Computed values

Formula, Case, Method, Remark, Result
clean C54 TiSi2(001) surface, "surface Ti atom (bonded to H and 7 Si, and to C and Al of the adsorbate; 0.1 Å above the adsorbate-free surface's top heavy atom) beside intact adsorbed AlMe2Cl, surface coverage 0.64 nm⁻²", RPBE ΔSCF on r²SCAN+rVV10 geometries, "its lab check passed, but had no case like this; the thin slab distorts; the surface is metastable, as it has a lower form; its calibration, in a metal, may not carry over; at best metastable, as a reacted form is lower", Fermi-referenced Ti 2p3/2 XPS binding energy calibrated to a single measured peak 454.05 eV
"aqueous Si–N cleavage in a silicon nitride cluster model (ring Si(NH2)2NH(SiH2NH)2, site Si(NH2)2-NH, etchant H3PO4)", "explicit solvation by 3 further H2O, 1 mol dm⁻³ etchant, by an associative mechanism", ωB97M-V/SMD//B3LYP-D4, "this method missed its lab check; in ωB97M-V/SMD it lies below a neighboring minimum, so is no barrier from that side", "ΔG‡(TS2, H transfer) measured from the separated reactants at 25 °C -16.4 kJ mol⁻¹"
L1_2-Al3Sc Σ5(310)[001] STGB with interstitial O, solute coverage of 0.95 nm⁻², r²SCAN, not checked against measurements, lowest segregation energy relative to the same kind of site in bulk Al3Sc (negative if bound) -0.92 eV
"Si(110), with one H on each top Si atom", "BCl3 adsorbed, 1.25 nm² cell", transition-state theory on ωB97M-V//r²SCAN+rVV10, not checked against measurements, log10 of the first-order rate constant for molecular desorption in s⁻¹ at 150 °C 12.6
amorphous In-Ga-Zn oxide (In:Ga:Zn = 2:1:1), "Ga atom (bonded to 4 O; 3.81 Å from the defect) at interstitial H (charge -1; as a hydroxyl; nearest metals Ga at 2.4 Å, In at 2.7 Å, In at 2.7 Å, In at 2.8 Å and In at 2.8 Å)", r²SCAN, "such values missed their lab check; a learned potential made the glass; metals trap two of the electrons, and in HSE06 such forms are almost never as stable as charge +1", ⁷¹Ga C_Q -20.8 MHz; EFG asymmetry parameter η 0.56
Rh-site W at the [1-10] symmetric tilt Σ3 (112) grain boundary in CsCl-type RhAl, areal solute density 1/0.87 nm⁻², PBEsol, not checked against measurements, "Rice-Wang strengthening energy per solute atom (positive = strengthening, negative = embrittling), solute in its most stable site on either fracture surface 0.76 eV"
adsorbed HF on a hydroxylated α-Al2O3(0001) slab with 5.1 terminal OH and 5.1 bridging OH per square nanometre, "coverage 0.73 per nm², reacted: split into F (on Al) and OH2 (with OH from the surface, unbound), 1 F-H bond opened", RPBE-D3//r²SCAN+rVV10, not checked against measurements; other products may be lower, reactive adsorption energy relative to the gas-phase molecule (negative = exothermic) -1.28 eV
"La at Hf's lattice site in an m-HfO2(010) stack between TiN(001) electrodes, excess O 3.7 nm⁻²", "2.8 Å from the electrode surface plane at interface 1, coordinated by 6 O, 9.4×10¹³ cm⁻²", PBEsol, one site in one model, Bader electron transfer from the defect to the electrode -0.22; QTAIM atomic charge of La 2.06 e
pristine Mo(110), "C atom (bonded to H, 2 C and Co; one of 5 alike) of intact adsorbed CoCp(CO)2, surface coverage 0.89 nm⁻²", PBEsol ΔSCF on r²SCAN+rVV10 geometries, not checked against measurements, "core-level C 1s binding-energy shift (relative to C bonded to H, 2 C and Co in gaseous CoCp(CO)2, after adding the adsorbate-free surface's work function) -1.60 eV"
a free-standing (001) film of 6 cation layers cut from monoclinic (P21/c) Hf0.5Zr0.5O2, "Hf and Zr in alternate planes, 2×1 cell, bare", HSE06 on r²SCAN+rVV10 geometries, this method missed its lab check; the k-mesh can miss a band edge, ionisation energy from the bulk band edge (face with the higher vacuum level) 9.03 eV; ionization energy from the bulk VBM at the surface with the lower vacuum level 8.50 eV
"Dy-substituted AlN in the layered hexagonal phase, kept flat, with Dy at 4.17% cation-site occupancy", "fully relaxed Al46Dy2N48 supercell, one special quasi-random structure", r²SCAN+rVV10, the same calculation in HSE06 missed its lab check; 4f levels left out, calculated band gap (counting any defect levels) 3.69 eV
"stack of α-In2Se3 (fourfold side down), α-In2Se3 (fourfold side down) and α-In2Se3 (fourfold side up) (bottom to top) in AbBcA BaAcB AcBbA stacking", "stacking listed bottom to top, anions in uppercase", LDA, not checked against measurements, fixed lattice constant (a = a_monolayer) 3.982 Å